Computed values

1. clean tungsten (110) surface, reaction Mo(NMe2)4 → Mo(NMe2)3* + NMe2* (Mo(NMe2)4 = tetrakis(dimethylamido)molybdenum) at a full inhibitor layer of aniline (bound by aniline → C6H6N* + ½ H2; 2.7 per nm²), less one molecule per cell,, 1.48 nm² periodic slab model: optB88-vdW//r2SCAN+rVV10 (remark: not checked against measurements; a higher saddle may lie on the way; its electronic state is in doubt) activation barrier from the adsorbed state 1.61 eV